Computed values

Calculations on Ru-99 Moessbauer spectrometry of orthorhombic Na₂CaRuO₄ [Imma, No. 74] with r2SCAN yield a chemical isomer shift of Ru relative to ruthenium metal of -0.32 mm/s, a nuclear quadrupole coupling constant of ruthenium of 0.54 mm/s, an electric field gradient Vzz at Ru of 7.02 ×10²¹ V/m² and a η of the EFG at Ru of 0.04.
With r2SCAN, we obtain for Ru-99 Moessbauer spectrometry of tetragonal ScNiRuSi₂ [I4̄m2, No. 119] a chemical isomer shift of Ru relative to ruthenium metal of -0.21 mm/s, a nuclear quadrupole coupling constant of ruthenium of -0.09 mm/s, an electric field gradient Vzz at Ru of -1.16 ×10²¹ V/m² and a η of the EFG at Ru of 0.00.
Calculations on Ru-99 Moessbauer spectrometry of tetragonal Ru₂CrGe [P4/mmm, No. 123] with r2SCAN yield a chemical isomer shift of Ru relative to ruthenium metal of -0.40 mm/s, a nuclear quadrupole coupling constant of ruthenium of 0.07 mm/s, an electric field gradient Vzz at Ru of 0.94 ×10²¹ V/m² and a η of the EFG at Ru of 0.22.
Calculations on Ru-99 Moessbauer spectrometry of tetragonal La₈RuAu₅ [I4̄, No. 82] with r2SCAN yield a chemical isomer shift of Ru relative to ruthenium metal of 0.26 mm/s, a nuclear quadrupole coupling constant of ruthenium of -1.53 mm/s, an electric field gradient Vzz at Ru of -19.8 ×10²¹ V/m² and a η of the EFG at Ru of 0.00.
Calculations on Ru-99 Moessbauer spectrometry of tetragonal Y₃RuAg₂ [P4/mmm, No. 123] with r2SCAN yield a chemical isomer shift of Ru relative to ruthenium metal of -0.12 mm/s, a nuclear quadrupole coupling constant of ruthenium of 0.19 mm/s, an electric field gradient Vzz at Ru of 2.48 ×10²¹ V/m² and a η of the EFG at Ru of 0.00.
Calculations on Ru-99 Moessbauer spectrometry of monoclinic NaCoRuCl₆ [C2, No. 5] with r2SCAN yield a chemical isomer shift of Ru relative to ruthenium metal of -0.66 mm/s, a nuclear quadrupole coupling constant of ruthenium of -1.62 mm/s, an electric field gradient Vzz at Ru of -20.9 ×10²¹ V/m² and a η of the EFG at Ru of 0.03.
Calculations on Ru-99 Moessbauer spectrometry of monoclinic PbRu(PO₄)₂ [C2/m, No. 12] with r2SCAN yield a chemical isomer shift of Ru relative to ruthenium metal of -0.31 mm/s, a nuclear quadrupole coupling constant of ruthenium of -1.49 mm/s, an electric field gradient Vzz at Ru of -19.3 ×10²¹ V/m² and a η of the EFG at Ru of 0.56.
Calculations on Ru-99 Moessbauer spectrometry of tetragonal SrRuIrP₂ [I4̄m2, No. 119] with r2SCAN yield a chemical isomer shift of Ru relative to ruthenium metal of -0.45 mm/s, a nuclear quadrupole coupling constant of ruthenium of 0.09 mm/s, an electric field gradient Vzz at Ru of 1.14 ×10²¹ V/m² and a η of the EFG at Ru of 0.00.
Calculations on Ru-99 Moessbauer spectrometry of tetragonal Li₄RuPdGa₂ [P4̄m2, No. 115] with r2SCAN yield a chemical isomer shift of Ru relative to ruthenium metal of -0.30 mm/s and a nuclear quadrupole coupling constant of ruthenium of 0.01 mm/s.
Calculations on Ru-99 Moessbauer spectrometry of tetragonal ScNbCoRu [P4mm, No. 99] with r2SCAN yield a chemical isomer shift of Ru relative to ruthenium metal of 0.03 mm/s, a nuclear quadrupole coupling constant of ruthenium of 0.07 mm/s, an electric field gradient Vzz at Ru of 0.90 ×10²¹ V/m² and a η of the EFG at Ru of 0.00.
Calculations on the 99Ru Mössbauer spectrum of Cr2RuIr5 [Amm2] with r2SCAN yield a chemical isomer shift of Ru relative to ruthenium metal of -0.08 mm/s, a nuclear quadrupole coupling constant of ruthenium of 0.14 mm/s, an electric field gradient Vzz at Ru of 1.79 ×10²¹ V/m² and a η of the EFG at Ru of 0.99.
With r2SCAN, we obtain for Ru-99 Moessbauer spectrometry of tetragonal Sc₄RuIr₃ [I4/mmm, No. 139] a chemical isomer shift of Ru relative to ruthenium metal of -0.20 mm/s, a nuclear quadrupole coupling constant of ruthenium of 0.05 mm/s, an electric field gradient Vzz at Ru of 0.68 ×10²¹ V/m² and a η of the EFG at Ru of 0.00.
With r2SCAN, we obtain for Ru-99 Moessbauer spectrometry of rhombohedral Hf₂V₃Ru [R3̄m, No. 166] a chemical isomer shift of Ru relative to ruthenium metal of 0.34 mm/s, a nuclear quadrupole coupling constant of ruthenium of 0.50 mm/s, an electric field gradient Vzz at Ru of 6.41 ×10²¹ V/m² and a η of the EFG at Ru of 0.00.
Calculations on Ru-99 Moessbauer spectrometry of orthorhombic NiRuRh₂ [Pmmm, No. 47] with r2SCAN yield a chemical isomer shift of Ru relative to ruthenium metal of -0.02 mm/s, a nuclear quadrupole coupling constant of ruthenium of 0.09 mm/s, an electric field gradient Vzz at Ru of 1.19 ×10²¹ V/m² and a η of the EFG at Ru of 0.35.
With r2SCAN, we obtain for Ru-99 Moessbauer spectrometry of hexagonal RuZn₂Si [P6₃/mmc, No. 194] a chemical isomer shift of Ru relative to ruthenium metal of -0.19 mm/s, a nuclear quadrupole coupling constant of ruthenium of -1.05 mm/s, an electric field gradient Vzz at Ru of -13.5 ×10²¹ V/m² and a η of the EFG at Ru of 0.00.
With r2SCAN, we obtain for Ru-99 Moessbauer spectrometry of tetragonal RuRh₃Ga₄ [P4/mmm, No. 123] a chemical isomer shift of Ru relative to ruthenium metal of -0.65 mm/s, a nuclear quadrupole coupling constant of ruthenium of 0.00 mm/s, an electric field gradient Vzz at Ru of -0.059 ×10²¹ V/m² and a η of the EFG at Ru of 0.00.